First-principles data

Pd5Li (C2/m) | r²SCAN, with independent particles | extinction coefficient k of the film at 248 nm: 2.11 | film RI at 248 nm: 1.23